{"compound": "tetragonal CClN", "space_group": "I4mm", "method": "revM06", "calculated lowest direct band-gap energy E_dir [eV]": 9.012}
{"compound": "Ba2PtO2F2", "space_group": "I4/mmm", "method": "r2SCAN", "N(E) within ~0.2 eV of E_F [states/eV per atom]": 0.352}
{"compound": "orthorhombic ordered PtGe0.5Sn0.5", "space_group": "Fdd2", "method": "PET-OMat-S (machine-learned potential)", "E_form [eV atom⁻¹]": -0.51}
{"compound": "cubic TiIrCu4", "space_group": "F-43m", "system": "under biaxial strain of +2.4% in the (001) plane", "method": "PET-OMat-S (machine-learned potential)", "cell volume per atom [Å3/atom]": 13.2}
{"compound": "cotunnite hafnium oxide", "system": "under biaxial strain of -3% in the (001) plane", "method": "HSE06", "calculated bandgap [eV]": 4.84, "measured": "unstrained HfO2 (phase not stated): band gap = 5.6 eV"}
{"compound": "orthorhombic Li2BaPH", "space_group": "Cmcm", "method": "HLE17", "calculated bandgap [eV]": 1.67}
{"compound": "monoclinic CaSnBr4", "space_group": "C2/m", "method": "r²SCAN+rVV10", "remark": "without LO-TO splitting", "highest phonon wavenumber at q = 0 (without LO–TO splitting) [cm-1]": 217}
{"compound": "MgPb3S4", "space_group": "R-3m", "method": "BEEF-vdW", "remark": "doubtful: it includes the strain energy of another functional's geometry", "E_form [eV atom⁻¹]": -0.80}
{"compound": "1T-zirconium diselenide", "system": "at p = 0.5 GPa", "method": "HSE06+D3(BJ)", "cell volume per atom [Å3/atom]": 23.5}
{"compound": "trigonal ordered In0.75Ga0.25Te", "space_group": "P3m1", "method": "HSE06", "calculated lowest direct band-gap energy E_dir [eV]": 0.714}
{"compound": "MnFe4", "space_group": "C2/m", "system": "+3.6% biaxial strain in the (001) plane, other dimensions held", "method": "MEAM (force field)", "strain energy per atom [meV atom⁻¹]": 33.08, "mean biaxial stress (tension positive) [GPa]": 11.35}
{"compound": "cubic ZrCu4Cd", "space_group": "F-43m", "method": "r2SCAN", "VRH Poisson's ratio": 0.293, "longitudinal wave velocity of the polycrystalline aggregate [km s⁻¹]": 5.130, "shear sound speed (polycrystalline) [km s⁻¹]": 2.777, "θ_D from the mean sound velocity [K]": 380.2}
{"compound": "tetragonal ordered SrCd1.5Zn0.5Ga2", "space_group": "P-4m2", "method": "r2SCAN", "remark": "doubtful", "N(E) within ~0.2 eV of E_F [states/eV per atom]": 0.330}
{"compound": "orthorhombic PdAgCuO4", "space_group": "Imma", "system": "under biaxial strain of +1% in the (001) plane", "method": "r2SCAN", "N(E) within ~0.4 eV of E_F [states/eV per atom]": 0.447, "strain energy per atom [meV atom⁻¹]": 0.829, "mean biaxial stress (tension positive) [GPa]": 1.283}
{"compound": "monoclinic TiW5", "space_group": "C2/m", "method": "r2SCAN", "N(E) within ~0.2 eV of E_F [states/eV per atom]": 0.446, "G_VRH [GPa]": 126.0, "VRH Young's modulus [GPa]": 328.1, "VRH Poisson's ratio": 0.302, "longitudinal wave velocity of the polycrystalline aggregate [km s⁻¹]": 5.125, "shear sound speed (polycrystalline) [km s⁻¹]": 2.729}
{"compound": "Co3Pt4Cu5", "space_group": "P3m1", "method": "PBEsol", "remark": "without LO-TO splitting", "highest phonon wavenumber at q = 0 (without LO–TO splitting) [cm-1]": 306}